DFT results

When the etch step HBr(g) → Br (on 4 Ni) + H (on 4 Ni) (HBr breaking its H-Br bond) on bare Ni(100) surface (surface area of 0.96 nm² per cell) is calculated with r2SCAN+rVV10 (remark: not checked against measurements; no saddle was found), the activation energy from the initial state is 0.00 eV.